First-principles data

| Formula | System | Method | Remark | Result |
|---|---|---|---|---|
| TiO2 in the rutile structure with Ba on 1 of the Ti sites and 1 O site left vacant in 12 formula units | lowest arrangement found, stress-free, space group P1, the ideal rutile cell's axes a ≤ b, single domain at 0 K and fixed strain | PBEsol | the same calculation in r2SCAN+rVV10 missed its lab check; the rutile cell is probably only metastable; the rutile cell is partly reconstructed; the rutile cell can't hold a distortion that may lower it; the cell is polar, so this may be a frozen ferroelectric's response; undoped rutile TiO2 comes out much too soft | mean static permittivity 79.7; static permittivity along a 61.0; static permittivity along b 67.3; static permittivity along c 111 |
| Ca-doped polar orthorhombic Hf0.5Zr0.5O2 (Pca2₁) with Ca on 3.12% of cation sites and charge-compensating vacancies on 1.56% of O sites | stress-free, one quasi-random Zr16Hf15CaO63 cell | r2SCAN+rVV10 | - | mean static permittivity (at fixed strain) 23.0; static permittivity along the long axis a (at fixed strain) 20.0; static permittivity along b (at fixed strain) 24.3; static permittivity along the polar axis c (at fixed strain) 24.8 |
| anatase TiO2 with 1 Mg for Ti and 2 F for O in 16 formula units | lowest arrangement found, stress-free, space group C2, the ideal anatase cell's axes a ≤ b, single domain at 0 K and fixed strain | r2SCAN+rVV10 with PBEsol's Born charges and ε∞ | this method missed its lab check | mean static permittivity 45.6; static permittivity along a 56.4; static permittivity along b 56.4; static permittivity along c 24.1 |
| tetragonal ZrO2:Lu,Ta (P42/nmc, 3.12% Lu and 3.12% Ta relative to all cations) | stress-free, one quasi-random Zr30LuTaO64 cell | r2SCAN+rVV10 | this method missed its lab check; functionals disagree widely | mean static permittivity (at fixed strain) 56.5; lowest principal static permittivity (at fixed strain) 19.0; middle principal static permittivity (at fixed strain) 73.0; highest principal static permittivity (at fixed strain) 77.6 |
| tetragonal ZrO2:Y,Ta (P42/nmc, 6.25% Y and 6.25% Ta relative to all cations) | clamped to the polar phase's (001) plane at -2% biaxial strain, in its own lowest orientation, one quasi-random Zr28Y2Ta2O64 cell | r2SCAN | the same calculation in r2SCAN+rVV10 missed its lab check | mean static permittivity (at fixed strain) 49.1; static permittivity normal to the film (at fixed strain, with its fourfold axis along the film's normal) 20.1; lowest principal static permittivity (at fixed strain) 20.1; middle principal static permittivity (at fixed strain) 58.9; highest principal static permittivity (at fixed strain) 68.2 |
| HfO2:Si (polar orthorhombic, Pca2_1) with Si on 3.12% of cation sites and 3.12% of O sites vacant, the vacancies uncompensated | stress-free, one quasi-random Hf31SiO62 cell | r2SCAN | not checked against measurements | mean static permittivity (at fixed strain) 22.3; mean optical permittivity 5.03; static permittivity along the long axis a (at fixed strain) 19.7; static permittivity along b (at fixed strain) 24.6; static permittivity along the polar axis c (at fixed strain) 22.5 |
| monoclinic HfO2 in P21/c symmetry with an Zr fraction of 75% on the cation sites, dopants occupying neighbouring cation planes in turn, the planes normal to c of the polar phase | stress-free, Zr24Hf8O64 cell | r2SCAN | - | mean static permittivity (at fixed strain) 19.4; lowest principal static permittivity (at fixed strain) 16.0; middle principal static permittivity (at fixed strain) 20.2; highest principal static permittivity (at fixed strain) 22.1 |
| TiO2 in the rutile structure with Al on 2 of the Ti sites and 1 O site left vacant in 8 formula units | lowest arrangement found, (101) film clamped to the lattice of MoO2, space group P1, the ideal rutile cell's axes, single domain at 0 K and fixed strain | r2SCAN+rVV10 with PBEsol's Born charges and ε∞ | this method missed its lab check; the cell is polar, so this may be a frozen ferroelectric's response; undoped rutile TiO2 comes out much too soft | mean static permittivity 60.4; static permittivity normal to the film 66.8; static permittivity along a 35.9; static permittivity along b 41.8; static permittivity along c 103 |
| perovskite SrHfO3 with 2 Ba for Sr in 8 formula units | one quasi-random cell, stress-free, space group P21/m, pseudocubic axes a ≤ b ≤ c, single domain at 0 K and fixed strain | PBEsol | the same calculation in r2SCAN+rVV10 missed its lab check | mean static permittivity 33.4; static permittivity along a 34.1; static permittivity along b 35.3; static permittivity along c 30.6 |
| tetragonal ZrO2:La,V (P42/nmc, 6.25% La and 6.25% V relative to all cations) | stress-free, one quasi-random Zr28La2V2O64 cell | r2SCAN | the same calculation in r2SCAN+rVV10 missed its lab check; the tetragonal cell is distorted, and is tetragonal only on average | mean static permittivity (at fixed strain) 40.0; lowest principal static permittivity (at fixed strain) 24.5; middle principal static permittivity (at fixed strain) 46.9; highest principal static permittivity (at fixed strain) 48.6 |
| SrTiO3 perovskite with 1 W on Ti sites and 1 strontium vacancy per 4 f.u. | lowest arrangement found, stress-free, space group P1, pseudocubic axes a ≤ b ≤ c, single domain at 0 K and fixed strain | LDA | the same calculation in r2SCAN+rVV10 missed its lab check; the cell is polar, so this may be a frozen ferroelectric's response; omits the quantum motion that keeps real SrTiO3 non-polar | mean static permittivity 150; static permittivity along a 184; static permittivity along b 208; static permittivity along c 58.7 |
| tetragonal Hf0.5Zr0.5O2:La,Ta (P42/nmc, 3.12% La and 3.12% Ta relative to all cations) | stress-free, one quasi-random Hf15Zr15LaTaO64 cell | r2SCAN+rVV10 | this method missed its lab check; functionals disagree widely | mean static permittivity (at fixed strain) 65.8; lowest principal static permittivity (at fixed strain) 18.7; middle principal static permittivity (at fixed strain) 79.3; highest principal static permittivity (at fixed strain) 99.4 |
| perovskite SrTiO3/BaTiO3 (001) superlattice | 3 and 1 cation planes in turn, stress-free, space group Cm, pseudocubic axes a ≤ b, single domain at 0 K and fixed strain | r2SCAN+rVV10 with PBEsol's Born charges and ε∞ | this method missed its lab check; functionals disagree over twofold along one direction; the cell is polar, so this may be a frozen ferroelectric's response; its symmetry isn't settled; omits the quantum motion that keeps real SrTiO3 non-polar | mean static permittivity 198; static permittivity normal to the layers 145; static permittivity along a 225; static permittivity along b 225; static permittivity along c 145 |
| barium-doped tetragonal Hf0.5Zr0.5O2 (space group P42/nmc) with Ba on 3.12% of its cation sites and compensating vacancies on 1.56% of its O sites | clamped to the polar phase's (111) plane at -3% biaxial strain, in its own lowest orientation, one quasi-random Zr16Hf15BaO63 cell | LDA | the same calculation in r2SCAN+rVV10 missed its lab check; the tetragonal cell is distorted, and is tetragonal only on average | mean static permittivity (at fixed strain) 27.3; static permittivity normal to the film (at fixed strain, with its fourfold axis at about 55° to the film's normal) 30.6; lowest principal static permittivity (at fixed strain) 18.0; middle principal static permittivity (at fixed strain) 28.1; highest principal static permittivity (at fixed strain) 35.8 |
| perovskite SrTiO3/SrHfO3 (111) superlattice | 3 and 1 cation planes in turn, stress-free, space group P-1, pseudocubic axes a ≤ b ≤ c, single domain at 0 K and fixed strain | PBEsol | the same calculation in r2SCAN+rVV10 missed its lab check; omits the quantum motion that keeps real SrTiO3 non-polar | mean static permittivity 338; static permittivity normal to the layers 139; static permittivity along a 278; static permittivity along b 451; static permittivity along c 284 |
| Hf0.5Zr0.5O2 with the monoclinic P21/c structure and 25% cationic substitution by Ge | stress-free, one quasi-random Hf12Zr12Ge8O64 cell | PBEsol | the monoclinic phase is strongly distorted | mean static permittivity (at fixed strain) 21.5; lowest principal static permittivity (at fixed strain) 16.6; middle principal static permittivity (at fixed strain) 20.8; highest principal static permittivity (at fixed strain) 27.0 |
| gadolinium-doped tetragonal ZrO2 (space group P42/nmc) with Gd on 6.25% of its cation sites and compensating vacancies on 1.56% of its O sites | clamped to the polar phase's (111) plane at -3% biaxial strain, in its own lowest orientation, one quasi-random Zr30Gd2O63 cell | LDA | the same calculation in r2SCAN+rVV10 missed its lab check | mean static permittivity (at fixed strain) 29.5; static permittivity normal to the film (at fixed strain, with its fourfold axis at about 55° to the film's normal) 31.5; lowest principal static permittivity (at fixed strain) 21.4; middle principal static permittivity (at fixed strain) 32.4; highest principal static permittivity (at fixed strain) 34.7 |
| Hf-alloyed anatase TiO2 with 1 Hf on the Ti sublattice per 16 formula units | stress-free, space group P-4m2, the ideal anatase cell's axes a ≤ b, single domain at 0 K and fixed strain | LDA | the same calculation in r2SCAN+rVV10 missed its lab check | mean static permittivity 46.0; static permittivity along a 55.9; static permittivity along b 55.9; static permittivity along c 26.1 |
| tetragonal ZrO2:La,Ta (P42/nmc, 6.25% La and 6.25% Ta relative to all cations) | clamped to the polar phase's (001) plane at 0% biaxial strain, in its own lowest orientation, one quasi-random Zr28La2Ta2O64 cell | PBEsol | the same calculation in r2SCAN+rVV10 missed its lab check | mean static permittivity (at fixed strain) 67.1; static permittivity normal to the film (at fixed strain, with its fourfold axis in the film's plane) 102.0; lowest principal static permittivity (at fixed strain) 22.0; middle principal static permittivity (at fixed strain) 71.8; highest principal static permittivity (at fixed strain) 107.4 |
| cation-codoped polar orthorhombic HfO2 containing Y (6.25% of cation sites) and Nb (6.25% of cation sites) | (001) film at -2% biaxial strain, one quasi-random Hf28Y2Nb2O64 cell | r2SCAN+rVV10 | not checked against measurements | mean static permittivity (at fixed strain) 20.6; static permittivity normal to the film (at fixed strain) 21.6; mean optical permittivity 4.83; static permittivity along the long axis a (at fixed strain) 18.4; static permittivity along b (at fixed strain) 21.8; static permittivity along the polar axis c (at fixed strain) 21.6 |
| thulium-doped tetragonal Hf0.5Zr0.5O2 (space group P42/nmc) with Tm on 18.8% of its cation sites and compensating vacancies on 4.69% of its O sites | stress-free, one quasi-random Hf13Zr13Tm6O61 cell | r2SCAN+rVV10 | this method missed its lab check; nearer to cubic than to tetragonal | mean static permittivity (at fixed strain) 32.8; lowest principal static permittivity (at fixed strain) 27.6; middle principal static permittivity (at fixed strain) 31.8; highest principal static permittivity (at fixed strain) 38.9 |
| Ti-substituted Pca2₁ HfO2, 12.5% of cation sites | stress-free, one quasi-random Hf28Ti4O64 cell | HSE06 | - | mean static permittivity (at fixed strain) 28.0; static permittivity along the long axis a (at fixed strain) 22.0; static permittivity along b (at fixed strain) 30.6; static permittivity along the polar axis c (at fixed strain) 31.4 |
| polar orthorhombic (Pca21) ZrO2 with La on 6.25% of the cation sites and Mo on 3.12% of the cation sites | stress-free, one quasi-random Zr29La2MoO64 cell | LDA | - | mean static permittivity (at fixed strain) 27.3; static permittivity along the long axis a (at fixed strain) 22.9; static permittivity along b (at fixed strain) 29.9; static permittivity along the polar axis c (at fixed strain) 29.1 |
| tetragonal (P42/nmc) ZrO2 with Ca on 3.12% of the cation sites and Ta on 6.25% of the cation sites | stress-free, one quasi-random Zr29Ta2CaO64 cell | HSE06 | the same calculation in r2SCAN+rVV10 missed its lab check | mean static permittivity (at fixed strain) 46.1; lowest principal static permittivity (at fixed strain) 19.9; middle principal static permittivity (at fixed strain) 57.3; highest principal static permittivity (at fixed strain) 61.1 |